First-principles data

Formula; Symmetry; Method; Remark; Energy above hull [meV/atom]; Density [g/cm³]
Nd2TiO5; Pnma, orthorhombic; r²SCAN; 4f levels left out; 0.0; 5.83